bare (-111) surface of monoclinic ZrO2, surface Zr atom (bonded to 6 O, and to 2 F of the adsorbate; 0.4 Å below the adsorbate-free surface's top heavy atom) beside reacted XeF2 (split into Xe (on Zr) and 2 × F (on Zr)), θ = 0.75 nm⁻² by r2SCAN ΔSCF on r2SCAN+rVV10 geometries (remark: its lab check passed, but had no case like this; other products may be lower; less sure for a transition metal in a compound) → ΔBE(Zr 3d5/2) vs. the substrate peak 0.09 eV, ΔBE_initial(Zr 3d5/2) vs. substrate peak -0.21 eV, Zr 3d5/2 final-state shift vs. the substrate line 0.30 eV
α-cristobalite SiO2(101) slab with single (Q3) silanols at a coverage of 4.9 nm⁻², Zr atom (in C4H13N2OZr; bonded to 2 N and O, and to 2 O of the surface) of the adsorbed product of the step O-Zr(NMe2)3* + H2O → O-Zr(NMe2)2(OH)* + HNMe2 (earlier: Zr(NMe2)4 binds at O-H and loses NMe2 as HNMe2), θ = 0.61 nm⁻² by HSE06 ΔSCF on r2SCAN+rVV10 geometries (remark: not checked against measurements; the product may have lower forms; less sure for a transition metal in a compound) → core-level Zr 3d5/2 binding-energy shift (relative to Zr bonded to 4 N in gaseous Zr(NMe2)4) 1.84 eV